First-principles data

With DFT-r2SCAN, we obtain for Si5C4Ge (I-4m2, no. 119) (+1% [001] uniaxial strain) a mean transverse strain of -0.262 %.

With DFT-PBE, we obtain for Heusler Zn2CuAu (-2% [111] uniaxial strain) (remark: doubtful) a mean transverse strain of 0.645 %.

With DFT-PBEsol, we obtain for Zn2NaGe2 (I4/mmm, no. 139) (-2% [001] uniaxial strain) a mean transverse strain of 0.571 %.

With DFT-r2SCAN, we obtain for Nb4C3Si (P63/mmc, no. 194) (-1% [0001] uniaxial strain) a mean transverse strain of 0.315 %.

Calculations on Li8GeO6 (P63cm) (+0.5% uniaxial strain along [1-100]) with DFT-PBEsol yield a mean transverse strain of -0.120 %.

With DFT-PBEsol, we obtain for Zr2CaSrO6 (I-42m, no. 121) (-1% [001] uniaxial strain) a mean transverse strain of 0.286 %.

With PBE+D3(BJ), we obtain for SnHgSe3 (P3m1, no. 156) (+1.2% [11-20] uniaxial strain) a mean transverse strain of -0.409 %.

Calculations on ZnCdS2 (P3m1, no. 156) (+1% [11-20] uniaxial strain) with DFT-PBE yield a mean transverse strain of -0.308 %.

With DFT-PBEsol, we obtain for Y2Sc3N5 (R-3m) (-2% uniaxial strain along [0001]) a mean transverse strain of 0.428 %.

With DFT-PBEsol, we obtain for HfGeSi4N8 (I-4, no. 82) (+0.5% [001] uniaxial strain) a mean transverse strain of -0.164 %.

Calculations on Fe2CrHf (P4/mmm, no. 123) (-1.2% [001] uniaxial strain) with DFT-PBEsol yield a mean transverse strain of 0.384 %.

Calculations on ZnCd4Se4Te (R3m, no. 160) (-2% [0001] uniaxial strain) with DFT-PBE yield a mean transverse strain of 0.613 %.